Task: estimate the r2SCAN meta-GGA result for Pd3AuBi2Sb6 [R-3].
Answer: computed E_gap 0.00 eV

Task: estimate the rMS-RPBEl result for an indium substitutional on silicon (site 4 of 7) in MoSi7C8 [P3m1] (doped with 4.76% indium).
Answer: DOS within ~0.4 eV of EF 0.162 states/eV per atom